Calculated properties

At the PET-MAD-S 1.6 (machine-learned potential) level, vanadium gallium oxide (VGaO2) (R-3m) shows a second-order elastic constant C44 of 116.8 GPa, a polycrystalline Poisson's ratio ν (Hill average) of 0.224, an isotropic aggregate VP of 7.513 km/s, a transverse wave speed cT in a polycrystalline solid of 4.479 km/s and a Debye temperature ΘD from the average sound velocity of 675.4 K.